Computed values

Ti₂MoMn₃, (110) surface slab, approximately 8 Å thick, with Co on the outermost Mn sites / DFT (PBEsol) / calculated bandgap energy: 0.0 eV
InGa₅Te₃Se₃ (Cm), 2D sheet, number of layers: 1 / HSE06+D3 / calculated bandgap energy: 2.4 eV
Sc₂FeIn (P4/mmm), (110)-oriented surface, 6.7 Å slab / PBEsol+SOC / calculated bandgap energy: 0.0 eV
Mg₃ZnO₄ (Imm2), (100)-oriented surface, 5.2 Å slab / HISS / calculated bandgap energy: 4.6 eV
Fe₂Co₂Ni (I4mm), (100)-oriented surface, 7.4 Å slab / HSE06 hybrid DFT / calculated bandgap energy: 0.0 eV
Sc4RuPd3 (P4/mmm), (110) surface, 6.8 Å film / HSE06 hybrid DFT / calculated bandgap energy: 0.0 eV
NiCu₃ (P4/mmm), (110)-oriented surface, 8.8 Å slab / DFT-LDA / calculated bandgap energy: 0.0 eV [experimental value: bulk Cu0.75Ni0.25 (alloy, Fm-3m): band gap 0 eV (metallic, no gap)]
MgBe₂Te₃ (Cc), (010)-oriented surface, 6.3 Å slab / r²SCAN+D3(BJ) / calculated bandgap energy: 2.1 eV
In₃Al₂AsSb₄ (C2), (100)-oriented surface, 5.0 Å slab / HISS / calculated bandgap energy: 1.4 eV
BaCo2B2 (I4/mmm) / r²SCAN+rVV10 / calculated bandgap energy: 0.0 eV
BaPbIn₄O₈ (P2/m) / DFT (PBEsol) (remark: doubtful: the gap is so narrow that the bands may be crossed or inverted) / calculated bandgap energy: 0.0 eV
SrSc₄Ni₅ (P4/mmm), (110)-oriented surface, 9.0 Å slab / DFT (PBEsol) / calculated bandgap energy: 0.0 eV
Sc6RuGe2 (P-62m), (10-10) surface, 18.7 Å film / DFT (PBEsol) / calculated bandgap energy: 0.0 eV
CaZrO3, (010) film, about 10 Å thick (on the ordered crystal's own axes), with Mg for the outermost Ca / HISS / calculated bandgap energy: 4.8 eV
Na₃Ba₃As₂Bi (P6̄2m) / r²SCAN+SOC / calculated bandgap energy: 1.0 eV
TlCdSbBr₆ (P312), (112̄0)-oriented surface, 10.7 Å slab / HLE16 / calculated bandgap energy: 3.3 eV
YbHgSn (P6₃mc), (112̄0)-oriented surface, 4.8 Å slab / HSE06 hybrid DFT / calculated bandgap energy: 0.0 eV
Ga₂S₅ (I4/m) / DFT-LDA / calculated bandgap energy: 2.0 eV
ZrNbSb (Pnma), (100) surface, 7.3 Å film / HSEsol / calculated bandgap energy: 0.0 eV
barium zincate (BaZnO₂) (Pna2₁) / HSE12 / calculated bandgap energy: 4.3 eV
Hf₂Sn₃S₉Se (Cm) / HSE06+D3(BJ) / calculated bandgap energy: 1.6 eV
Cd₄HgTeSSe₃ (Pm) / B1WC / calculated bandgap energy: 0.9 eV
Ti₆Ni₂N (C2/m), (100)-oriented surface, 10.1 Å slab / HSE06 hybrid DFT / calculated bandgap energy: 0.0 eV
Zr₃Pt₄As₄ (I4̄2m) / DFT (PBEsol) / calculated bandgap energy: 0.3 eV
UMoC₂ (Pnma), (001)-oriented surface, 11.0 Å slab / HSE06 hybrid DFT / calculated bandgap energy: 0.0 eV
Nb₂FePd (P4/mmm), (110)-oriented surface, 4.0 Å slab / r2SCAN meta-GGA / calculated bandgap energy: 0.0 eV
ZrSnS₄ (C2/m), 2D sheet, number of layers: 1 / HSE06+D3(BJ) / calculated bandgap energy: 2.2 eV
RbMgAgTe₂, (100) surface slab, approximately 9 Å thick, with Se on the outermost Te sites / HSE06 hybrid DFT / calculated bandgap energy: 2.0 eV
LiTaO₂ (P6₃/mmc), (112̄0)-oriented surface, 5.8 Å slab / DFT (PBEsol) / calculated bandgap energy: 0.0 eV
Pd₃Se₂ (Cmcm), (100)-oriented surface, 5.4 Å slab / vdW-DF-C09 / calculated bandgap energy: 0.0 eV
Ta2CSb2 (R-3m), sheet, 2 layers / MS-B86bl / calculated bandgap energy: 0.0 eV
Bi2SeO6 (Ccce), (110) surface, 5.3 Å film / HISS+SOC / calculated bandgap energy: 4.6 eV